Ga4Sr3Ge2 (C2/m) by r²SCAN -> wavelength at the reflectance minimum 430 nm, reflectivity at the dip wavelength 43 %
MnPbCl4 (I41/amd) by r2SCAN+U+rVV10 shifted to the HSE06 gap -> ordinary-ray index of refraction at a wavelength of 589 nm 1.93, nc(589 nm) 1.94